* Li7NbO6 (R3): r2SCAN first-step Li extraction capacity 169 mAh/g, Q_red (first step, Li uptake) 226 mAh/g
* Li4AlNbO6 (C2): r2SCAN first-step Li extraction capacity 88 mAh/g, Q_red (first step, Li uptake) 66 mAh/g